First-principles data

At the PBE+D3(BJ) level, Pt substituting for Cu in CuAl2 (space group I4/mmm) (1 in 9) shows a lattice parameter along the a axis of 2.747 Å, a lattice parameter c of 11.23 Å, an average distance from the dopant site to its 12 nearest neighbors of 2.681 Å and a volume change per atom of 0.746 %.